Computed values

[HSE06 with spin–orbit coupling] In0.9375Ga0.0625P/In0.5625Al0.4375As heterojunction on InP(110): electron barrier from the first layer into the second = 0.174 eV, hole barrier from the first layer into the second = -0.225 eV, computed first layer's gap = 1.35 eV, computed second layer's gap = 1.30 eV
[HSE06 with spin–orbit coupling] Ge/Si0.0625Ge0.9375 on Ge(110): electron barrier from the first layer into the second = -0.0213 eV, hole barrier from the first layer into the second = 0.0452 eV, computed first layer's gap = 0.716 eV, computed second layer's gap = 0.740 eV
[HSE06 with spin–orbit coupling] In0.8125Ga0.1875P/In0.9375Al0.0625P heterojunction on InP(110): electron barrier from the first layer into the second = 0.0844 eV, hole barrier from the first layer into the second = 0.0734 eV, computed first layer's gap = 1.31 eV, computed second layer's gap = 1.47 eV
[HSE06 with spin–orbit coupling] InAs0.3125Sb0.6875/In0.4375Al0.5625Sb heterojunction on In0.4375Al0.5625Sb(001) (remark: a layer has next to no gap): electron barrier from the first layer into the second = 1.00 eV, hole barrier from the first layer into the second = 0.173 eV, computed first layer's gap = -0.0559 eV, computed second layer's gap = 1.12 eV
[HSE06 with spin–orbit coupling] In0.9375Al0.0625P/In0.3125Ga0.6875P heterojunction on Al0.875Ga0.125As(001): electron barrier from the first layer into the second = 0.318 eV, hole barrier from the first layer into the second = 0.0340 eV, computed first layer's gap = 1.57 eV, computed second layer's gap = 1.93 eV
[HSE06 with spin–orbit coupling] Ge/GaAs0.25P0.625Sb0.125 on Ge(110) (remark: this method failed a lab check: barrier for electrons): electron barrier from the first layer into the second = 0.247 eV
[HSE06 with spin–orbit coupling] In0.8125Ga0.1875P/GaAs heterojunction on In0.25Al0.75As(001): electron barrier from the first layer into the second = -0.0425 eV, hole barrier from the first layer into the second = -0.497 eV, computed first layer's gap = 1.54 eV, computed second layer's gap = 0.997 eV
[HSE06 with spin–orbit coupling] Al0.9375Ga0.0625Sb/InAs0.875Sb0.125 on InAs0.875Sb0.125(001): electron barrier from the first layer into the second = -1.42 eV, hole barrier from the first layer into the second = 0.0773 eV, computed first layer's gap = 1.47 eV, computed second layer's gap = 0.130 eV
[HSE06 with spin–orbit coupling] GaSb/InP on InAs0.5P0.5(001): electron barrier from the first layer into the second = -0.530 eV, hole barrier from the first layer into the second = 1.04 eV, computed first layer's gap = 0.688 eV, computed second layer's gap = 1.20 eV
[HSE06 with spin–orbit coupling] Al0.1875Ga0.8125N/In0.125Al0.5Ga0.375N heterojunction on Al0.1875Ga0.8125N(0001): electron barrier from the first layer into the second = -0.0639 eV, computed first layer's gap = 3.60 eV, computed second layer's gap = 3.52 eV
[a dielectric-dependent hybrid with spin–orbit coupling] K0.5Na0.5Ta0.5Nb0.5O3/BiGaO3 on K0.5Na0.5Ta0.5Nb0.5O3(001) (remark: this method failed a lab check: barrier for electrons): electron barrier from the first layer into the second = 0.444 eV
[HSE06 with spin–orbit coupling] Al0.8125Ga0.1875N/Al0.0625Ga0.9375N on GaN(0001): electron barrier from the first layer into the second = -0.938 eV, computed first layer's gap = 4.67 eV, computed second layer's gap = 3.35 eV
[a dielectric-dependent hybrid with spin–orbit coupling] β-Al0.5In0.25Ga1.25O3/β-Al0.5In0.5GaO3 heterojunction on β-Al0.5In0.5GaO3(001): electron barrier from the first layer into the second = -0.156 eV, computed first layer's gap = 4.90 eV, computed second layer's gap = 4.66 eV
[HSE06 with spin–orbit coupling] In0.5Ga0.5As/In0.75Ga0.25As0.3125P0.6875 on InP(001): electron barrier from the first layer into the second = 0.197 eV, hole barrier from the first layer into the second = 0.242 eV, computed first layer's gap = 0.652 eV, computed second layer's gap = 1.09 eV
[HSE06 with spin–orbit coupling] Al0.125Ga0.875As/Al0.4375Ga0.5625As0.5625P0.4375 on GaAs(001): electron barrier from the first layer into the second = 0.112 eV, hole barrier from the first layer into the second = 0.313 eV, computed first layer's gap = 1.44 eV, computed second layer's gap = 1.86 eV
[HSE06 with spin–orbit coupling] In0.1875Al0.8125As/GaAs heterojunction on In0.625Ga0.375P(001): electron barrier from the first layer into the second = -0.315 eV, hole barrier from the first layer into the second = -0.491 eV, computed first layer's gap = 1.95 eV, computed second layer's gap = 1.14 eV